DFT results

Calculations on a freestanding sheet of B1 Se1 (space group R3m, #160) (4 monolayers) with PBEsol+D3(BJ) yield an EA of 2.8 eV.
Calculations on the C1 K1 N1 (010) surface (space group Cc, #9) (film 8.7 angstroms in thickness) with GGA-PBEsol yield an EA of 0.9 eV.
Calculations on a freestanding sheet of Mg1 Mo1 O4 (space group C2/c, #15) (2 monolayers) with r2SCAN+D3(BJ)-ATM yield an EA of 4.9 eV.
Calculations on the Ag1 Br3 (11-20) surface (space group R-3m, #166) (film 8.4 angstroms in thickness) with r²SCAN yield an EA of 5.5 eV.
When Cd1 Se1 (hexagonal, P63mc) is measured, the electron affinity is 4.95 eV. With HSE, we obtain for the Cd1 Se1 (001) surface (space group P42/mnm, #136) (film 10.8 angstroms in thickness) an EA of 4.1 eV.
Calculations on a freestanding sheet of Ag1 Cl3 Co1 with HSEsol yield an EA of 4.2 eV.
With r2SCAN+SOC, we obtain for the C4 Hf1 Si2 Ta1 (11-20) surface (space group P3m1, #156) (film 6.5 angstroms in thickness) an EA of 3.2 eV.
Calculations on the As2 Be2 Li1 Na1 (11-20) surface (space group P-3m1, #164) (film 5.7 angstroms in thickness) with TASK yield an EA of 2.3 eV.
Calculations on the antifluorite Mg2C (111) surface (film 9.4 angstroms in thickness) with BEEF-vdW yield an EA of 2.7 eV.
With TM, we obtain for the Ba2 P1 Sb1 Sn1 (100) surface (space group P21/m, #11) (film 14.7 angstroms in thickness) an EA of 2.6 eV.
With TM, we obtain for the Cd1 Mg2 Te5 Zn2 (100) surface (space group I-4m2, #119) (film 8.9 angstroms in thickness) an EA of 3.5 eV.
Calculations on the La1 O3 Sc1 (11-20) surface (space group P-6m2, #187) (film 14.8 angstroms in thickness) with DFT-LDA yield an EA of 4.4 eV.
Calculations on the Cd1 Mg5 S6 (010) surface (space group C2/m, #12) (film 16.6 angstroms in thickness) with GGA-PBEsol yield an EA of 3.5 eV.
Calculations on the (111) surface of Tl2ReCl6 (space group Fm-3m) (5.6 Å film) with PBEsol+SOC (remark: not the ground state) yield an EA of 4.9 eV.
With r²SCAN, we obtain for the Cd2 Hg1 Se2 Te1 (010) surface (space group Imm2, #44) (film 11.1 angstroms in thickness) an EA of 4.4 eV.
Calculations on the Ca4 Mg1 Te5 (11-20) surface (space group R-3m, #166) (film 8.8 angstroms in thickness) with TASK yield an EA of 1.7 eV.
Calculations on a freestanding sheet of Ge1 Pd1 Se4 with r²SCAN yield an EA of 5.2 eV.
Calculations on the As2 O6 Sr1 (10-11) surface (space group P63/mcm, #193) (film 5.9 angstroms in thickness) with HSE03 yield an EA of 3.3 eV.
With GGA-PBEsol, we obtain for the Cl6 Hg1 K2 Mn1 (110) surface (space group P-1, #2) (film 7.2 angstroms in thickness) (remark: not the ground state) an EA of 3.8 eV.
With DFT-LDA, we obtain for the As1 Ca1 Mg2 Sb1 (11-20) surface (space group P3m1, #156) (film 9.0 angstroms in thickness) an EA of 3.5 eV.
Calculations on the B2 N1 P1 (100) surface (space group Pmn21, #31) (film 10.0 angstroms in thickness) with HSE yield an EA of 3.8 eV.
With GGA-PBEsol, we obtain for the Ruddlesden–Popper NaLaTiO4 (100) surface (film 5.6 angstroms in thickness) an EA of 2.2 eV.
With optPBE-vdW, we obtain for the Bi2 Mg1 Sr2 (110) surface (space group Cmc21, #36) (film 14.1 angstroms in thickness) an EA of 2.9 eV.
Calculations on the ordered GaAs0.5Sb0.5 (100) surface (space group Pmn21, #31) (film 6.2 angstroms in thickness) with HSE yield an EA of 4.5 eV.
Calculations on the Hg2 Mg1 Te3 (100) surface (space group Cmc21, #36) (film 13.7 angstroms in thickness) with TM yield an EA of 4.1 eV.
Calculations on the PbFCl-type BaFI (100) surface (film 6.9 angstroms in thickness) with PBEsol+D3 yield an EA of 0.8 eV.
Calculations on the S2 Zr1 (001) surface (space group Fd-3m, #227) (film 7.7 angstroms in thickness) with MS-B86bl yield an EA of 4.9 eV.
With r2SCAN+rVV10, we obtain for a freestanding sheet of Br3 Na1 Sn1 (space group Cmc21, #36) (2 monolayers) an EA of 3.9 eV.
With r²SCAN, we obtain for the Cd1 K1 Na1 S4 Sn1 (100) surface (space group I-4, #82) (film 13.9 angstroms in thickness) an EA of 3.9 eV.
With r²SCAN, we obtain for a freestanding sheet of Hf2 Pt1 Se3 Te3 an EA of 4.5 eV.
Calculations on the (100) surface of RbCl2 (space group I4/mmm) (11.2 Å film) with GGA-PBEsol yield an EA of 3.8 eV.
With GGA-PBEsol, we obtain for the Ag1 Bi1 F4 (101) surface (space group P4/mmm, #123) (film 6.5 angstroms in thickness) an EA of 3.8 eV.